Computed values

Compound; Symmetry; System; Theory; Remark; Defect formation energy [eV]
Ga4Al2PAs5; Pm; neutral Cu interstitial, 24-atom cell, from the pure elements; WC; doubtful: it includes the strain energy of another functional's geometry; 1.84